- BaRh6Ge3Si (P-6m2): r2SCAN ε″ (interband, 3 eV) 14, ε″ (interband, 5 eV) 7.9
- monoclinic PdPt2Ge4 (C2/m): r2SCAN ε″ (interband, 3 eV) 14, ε″ (interband, 5 eV) 10
- orthorhombic Ca2Ag3Au4 (Fmmm): r2SCAN ε″ (interband, 3 eV) 4.9, ε″ (interband, 5 eV) 4.4
- rhombohedral AgAu8Zn6 (R-3): r2SCAN ε″ (interband, 3 eV) 5.8, ε″ (interband, 5 eV) 4.3
- hexagonal ScZnGa (P6_3mc): r2SCAN ε″ (interband, 3 eV) 13, ε″ (interband, 5 eV) 13
- cubic Mn2Ir6B (Fm-3m): r2SCAN ε″ (interband, 0.5 eV) 138, ε″ (interband, 0.75 eV) 88, ε″ (interband, 1 eV) 51, ε″ (interband, 1.25 eV) 39, ε″ (interband, 1.5 eV) 28, ε″ (interband, 2 eV) 23
- BaMg6In2 (P4/mmm): r2SCAN ε″ (interband, 3 eV) 9.4, ε″ (interband, 5 eV) 1.8
- tetragonal PrFeGe3 (I4mm): r2SCAN ε″ (interband, 3 eV) 18, ε″ (interband, 5 eV) 12
- Mn2RhSi (F-43m): r2SCAN ε″ (interband, 3 eV) 14, ε″ (interband, 5 eV) 9.6
- tetragonal BaPtGa3 (I4mm): r2SCAN ε″ (interband, 3 eV) 8.0, ε″ (interband, 5 eV) 5.3
- trigonal SnBiSb (P3m1): r2SCAN+rVV10 ε″ (interband, 0.5 eV) 135, ε″ (interband, 0.75 eV) 65, ε″ (interband, 1 eV) 61, ε″ (interband, 1.25 eV) 32, ε″ (interband, 1.5 eV) 18, ε″ (interband, 2 eV) 7.1
- tetragonal RhAl8 (I4/mmm): r2SCAN ε″ (interband, 0.5 eV) 189, ε″ (interband, 0.75 eV) 89, ε″ (interband, 1 eV) 50, ε″ (interband, 1.25 eV) 35, ε″ (interband, 1.5 eV) 34, ε″ (interband, 2 eV) 28